Formula	Symmetry	Case	Theory	Elastic strain energy [meV per atom]	Uniaxial stress (tension positive) [GPa]
zinc blende cadmium monosulfide	F-43m	+2% strain along the [001] axis, no transverse cell relaxation	Stillinger-Weber (force field)	3.280	2.094